Simulation summary

Formula, System, Theory, Remark, Thermodynamic transition level ε(0/-2) relative to the 4H-SiC valence band maximum [eV]
interstitial oxygen close to the interface of SiO2 with the (1-100) face of 4H-SiC, "depth 0.0 Å in 4H-SiC (interface 2), coordination 1C+1Si for q = +1, 2Si for q = -2", TASK, one site in one model; the defect moves or rebonds away from this site; the same calculation in HSE06 missed its lab check, 2.21